| Compound | Space group | Case | Functional | Remark | Average defect scattering rate of 1 THz phonons from mass contrast alone [ns⁻¹] | Average defect scattering rate of 1.5 THz phonons from mass contrast alone [ns⁻¹] |
|---|---|---|---|---|---|---|
| IGZO | R3m, No. 160 | tungsten-for-gallium substitution, ordered model, charge +3, no free-carrier scattering, 1e20 defects/cm³ | PBEsol (partly with r2SCAN force constants) + T-matrix and Boltzmann transport | the same calculation in r2SCAN missed its lab check on dopants that give free carriers; the real, disordered material conducts heat much less well | 0.33 | 2.3 |